Simulation summary

At the LAK on r²SCAN geometries level, an H atom (neighbours Ga at 1.68 Å (which has 4 O), In at 2.03 Å (5 O); nearest O at 2.43 and 2.51 Å) at an O vacancy holding one H (charge +1; as H on metal; the missing O was bonded to 3 In and 1 Ga; nearest metals Ga at 1.9 Å, In at 2.3 Å, In at 2.4 Å, In at 2.5 Å and In at 3.0 Å) in a-InGaZnO4 at a low density of 5.53 g/cm³ (remark: such values missed their lab check, which had only other elements; a learned potential made the glass) shows a quadrupole coupling C_Q of ²H of 0.046 MHz and a field-gradient asymmetry η of 0.68.
At the RPBE-D3//r²SCAN+rVV10 level, SiMe2Cl2 adsorbed on α-cristobalite SiO2(101) with 4.9 single silanols per nm² (coverage 0.61 per nm², intact) (remark: the same calculation in r2SCAN+rVV10 missed its lab check) shows an adsorption energy (negative if bound) of -0.47 eV.